Calculated properties

hydroxylated α-Al2O3(0001), with 15.3 bridging OH per nm², Cl atom (in BCl2; bonded to B; accepting an H bond from O; one of 2 alike) of the adsorbed product of the step O-H* + BCl3 → O-BCl2* + HCl, coverage 0.73 per nm² by PBEsol ΔSCF on r2SCAN+rVV10 geometries (remark: not checked against measurements; the product may have lower forms) => core-level Cl 2p3/2 binding-energy shift (relative to Cl bonded to B in gaseous BCl3) -2.05 eV
clean (110) surface of molybdenum, Cl atom (bonded to 3 Mo of the surface; one of 2 alike) of reacted TaCl5 (split into Cl3Ta (on Mo) and 2 × Cl (on Mo)), adsorbate coverage of 0.89 per nm² by PBEsol ΔSCF on r2SCAN+rVV10 geometries (remark: not checked against measurements; other products may be lower) => core-level Cl 2p3/2 binding-energy shift (relative to Cl bonded to Ta in gaseous TaCl5, the mean over its unlike such atoms, after adding the adsorbate-free surface's work function) -1.72 eV
bare a-InGaZnO4 surface, Cl atom (bonded to Ga of the surface) of reacted SiHCl3 (split into Cl2HSi (on O and Zn) and Cl (on Ga)), adsorbate coverage of 0.86 per nm² by r2SCAN ΔSCF on r2SCAN+rVV10 geometries (remark: not checked against measurements; one small patch, and a learned potential made the glass; other products may be lower) => core-level Cl 2p3/2 binding-energy shift (relative to Cl bonded to Si in gaseous SiHCl3) -1.87 eV, initial-state part of the Cl 2p3/2 shift (relative to Cl bonded to Si in gaseous SiHCl3) -0.58 eV, final-state (screening) part of the Cl 2p3/2 shift (relative to Cl bonded to Si in gaseous SiHCl3) -1.29 eV
bare NiSi(010), in the setting Pnma, whose b is the shortest axis, Cl atom (bonded to Si of the surface) of reacted PCl3 (split into Cl2P (on Ni and Si) and Cl (on Si)), coverage 0.89 per nm² by RPBE ΔSCF on r2SCAN+rVV10 geometries (remark: not checked against measurements; the thin slab distorts; the surface is metastable, as it has a lower form; other products may be lower) => core-level Cl 2p3/2 binding-energy shift (relative to Cl bonded to P in gaseous PCl3, after adding the adsorbate-free surface's work function) -3.11 eV
bare, unpassivated (110) RuAl, Cl atom (bonded to W; one of 3 alike) of intact adsorbed WCl6, adsorbate coverage of 1.00 per nm² by PBEsol ΔSCF on r2SCAN+rVV10 geometries (remark: not checked against measurements; at best metastable, as a reacted form is lower; a charge-transfer final state, so the main line may lie higher) => core-level Cl 2p3/2 binding-energy shift (relative to Cl bonded to W in gaseous WCl6, after adding the adsorbate-free surface's work function) -2.81 eV
monoclinic HfO2(-111) hydroxylated to 2.3 bridged and 2.3 terminal OH groups/nm², Cl atom (bonded to Si, and to Hf of the surface; one of 3 alike) of intact adsorbed Si2Cl6, adsorbate coverage of 0.76 per nm² by PBEsol ΔSCF on r2SCAN+rVV10 geometries (remark: not checked against measurements; partly dissociated, with a bond stretched by over 18%; at best metastable, as a reacted form is lower) => core-level Cl 2p3/2 binding-energy shift (relative to Cl bonded to Si in gaseous Si2Cl6) -2.83 eV
clean (111) surface of rhodium, Cl atom (bonded to Mo, and to Rh of the surface) of intact adsorbed MoO2Cl2, adsorbate coverage of 1.01 per nm² by r2SCAN ΔSCF on r2SCAN+rVV10 geometries (remark: not checked against measurements; at best metastable, as a reacted form is lower) => core-level Cl 2p3/2 binding-energy shift (relative to Cl bonded to Mo in gaseous MoO2Cl2, after adding the adsorbate-free surface's work function) -2.84 eV, initial-state part of the Cl 2p3/2 shift (relative to Cl bonded to Mo in gaseous MoO2Cl2, after adding the adsorbate-free surface's work function) 0.20 eV, final-state (screening) part of the Cl 2p3/2 shift (relative to Cl bonded to Mo in gaseous MoO2Cl2, after adding the adsorbate-free surface's work function) -3.04 eV
clean (0001) surface of cobalt, Cl atom (bonded to 3 Co of the surface) of reacted SiMe3Cl (split into C2H6Si (on Co), CH3 (on Co) and Cl (on Co)), adsorbate coverage of 1.19 per nm² by r2SCAN ΔSCF on r2SCAN+rVV10 geometries (remark: not checked against measurements; other products may be lower) => core-level Cl 2p3/2 binding-energy shift (relative to Cl bonded to Si in gaseous SiMe3Cl, after adding the adsorbate-free surface's work function) -1.57 eV, initial-state part of the Cl 2p3/2 shift (relative to Cl bonded to Si in gaseous SiMe3Cl, after adding the adsorbate-free surface's work function) 1.66 eV, final-state (screening) part of the Cl 2p3/2 shift (relative to Cl bonded to Si in gaseous SiMe3Cl, after adding the adsorbate-free surface's work function) -3.23 eV
bare Si(100), with buckled dimers (p(2×2)), Cl atom (bonded to Ta; Cl-Ta 2.30 Å) of intact adsorbed TaCl5, coverage 0.85 per nm² by HSE06 ΔSCF on r2SCAN+rVV10 geometries (remark: not checked against measurements; partly dissociated, with a bond stretched by over 18%; at best metastable, as a reacted form is lower; less sure, as electrons probably drifted into a level that the hole pulls down; a charge-transfer final state, so the main line may lie higher) => core-level Cl 2p3/2 binding-energy shift (relative to Cl bonded to Ta in gaseous TaCl5, 2.27 Å from its heavy neighbour) -1.99 eV
hydroxylated (111) surface of bixbyite-type Y2O3 with a bridging OH coverage of 3.1 nm⁻², Cl atom (in ClMoO2; bonded to Mo) of the adsorbed product of the step O-H* + MoO2Cl2 → O-MoO2Cl* + HCl, adsorbate coverage of 0.52 per nm² by r2SCAN ΔSCF on r2SCAN+rVV10 geometries (remark: not checked against measurements; the product may have lower forms; less sure, as electrons probably drifted into a level that the hole pulls down) => core-level Cl 2p3/2 binding-energy shift (relative to Cl bonded to Mo in gaseous MoO2Cl2) -1.98 eV, final-state (screening) part of the Cl 2p3/2 shift (relative to Cl bonded to Mo in gaseous MoO2Cl2) -0.95 eV
bare GaAs(110), Cl atom (in ClH2Si; bonded to Si) of reacted SiH2Cl2 (split into ClH2Si (on As) and Cl (on Ga)), coverage 0.74 per nm² by HSE06 ΔSCF on r2SCAN+rVV10 geometries (remark: not checked against measurements; other products may be lower) => core-level Cl 2p3/2 binding-energy shift (relative to Cl bonded to Si in gaseous SiH2Cl2) -1.62 eV
clean (0001) surface of ruthenium, Cl atom (bonded to Mo, and to 2 Ru of the surface; one of 2 alike) of intact adsorbed MoCl5, adsorbate coverage of 0.99 per nm² by r2SCAN ΔSCF on r2SCAN+rVV10 geometries (remark: not checked against measurements) => core-level Cl 2p3/2 binding-energy shift (relative to Cl bonded to H in gaseous HCl, after adding the adsorbate-free surface's work function) -3.53 eV, initial-state part of the Cl 2p3/2 shift (relative to Cl bonded to H in gaseous HCl, after adding the adsorbate-free surface's work function) 0.94 eV, final-state (screening) part of the Cl 2p3/2 shift (relative to Cl bonded to H in gaseous HCl, after adding the adsorbate-free surface's work function) -4.47 eV